Calculated properties

formula & symmetry & case & method & remark & heat of formation [eV/atom] \\
\hline
Cu$_4$In$_3$GaO$_8$ (copper indium gallium oxide) & P2/m & - & DFT-LDA & doubtful: it includes the strain energy of another functional's geometry & -1.37 \\
SnVS$_4$ (tin vanadium sulfide) & P$\bar{6}$m2 & - & PBE+D3(BJ) & - & -0.51 \\
MgSiS$_3$ & - & 2D sheet & rev-vdW-DF2 & - & -0.68 \\
MoZrN$_2$ (molybdenum zirconium nitride) & P4/mmm & - & PET-OMat-S (machine-learned potential) & - & -0.96 \\